We ran r²SCAN on a Ga atom (bonded to 4 O; 2.33 Å from the defect) at interstitial H (charge -1; as H on metal; nearest metals Ga at 1.6 Å, Ga at 2.3 Å, Ga at 2.8 Å, Ga at 2.9 Å and Zn at 3.0 Å) in a-GaZnO (Ga:Zn = 5:1) (remark: such values missed their lab check; a learned potential made the glass; usually not the lowest form at this charge; the sign means little, as η is near 1) and found that its quadrupole interaction constant C_Q of the ⁷¹Ga nucleus is -10.8 MHz and its EFG asymmetry parameter η is 0.99.